compound	space group	method	density [g/cm³]	energy above competing phases [meV/atom]	cohesive energy [eV/atom]	states at Fermi level [per eV per atom]
Co2Rh4Be2Al3	I4/mmm	r²SCAN	7.98	30	5.28	0.28